Formula  Space group  Case  Theory  Remark  Substitution energy [eV]
zinc diarsenide  P2$_{1}$/c  gold at the zinc position (Au$_\text{Zn}$) (site 1 of 2), 1 in 16  r2SCAN meta-GGA  -  1.12
Ca$_{2}$LaIn$_{9}$  P4/mmm  cadmium at the indium position (Cd$_\text{In}$) (site 4 of 4), 1 in 18  HSE06 hybrid DFT  doubtful: it includes the strain energy of another functional's geometry  0.17
MnCo2Sn  Fm-3m  Mg substituting for Sn, 1 in 8  MS-B86bl  doubtful: it includes the strain energy of another functional's geometry  1.35
Ag$_{2}$ZnSiO$_{4}$  Pc  mercury at the zinc position (Hg$_\text{Zn}$), 1 in 4  r2SCAN meta-GGA  -  3.14
tricesium arsenide  P6$_{3}$cm  sulfur at the arsenic position (S$_\text{As}$), 1 in 6  SG4  -  -1.38
rock-salt TaC  Fm-3m  Al substituting for Ta, 1 in 16  r2SCAN meta-GGA  doubtful  1.74
Rb$_{2}$Na$_{2}$ThO$_{4}$  C2/m  barium at the sodium position (Ba$_\text{Na}$), 1 in 6  DFT-LDA  doubtful: it includes the strain energy of another functional's geometry  -0.51
Ca$_{4}$IrO$_{6}$  R$\bar{3}$c  fluorine at the oxygen position (F$_\text{O}$), 1 in 24  SevenNet-l3i5+D3(BJ) (machine-learned potential)  -  -1.12
Ca6SnO8  Fm-3m  P substituting for O (6-fold site), 1 in 16  DFT (PBEsol)  -  7.94
Y$_{2}$HfN$_{3}$  I4/mmm  lanthanum at the yttrium position (La$_\text{Y}$), 1 in 10  r2SCAN-L  doubtful: it includes the strain energy of another functional's geometry  1.57
Rh$_{2}$CuSi  P4/mmm  gallium at the silicon position (Ga$_\text{Si}$), 1 in 8  r2SCAN+SOC  doubtful: it includes the strain energy of another functional's geometry  0.60
LiH$_{2}$SeI  Pmma  antimony at the selenium position (Sb$_\text{Se}$), 1 in 8  DFT (PBEsol)  -  2.06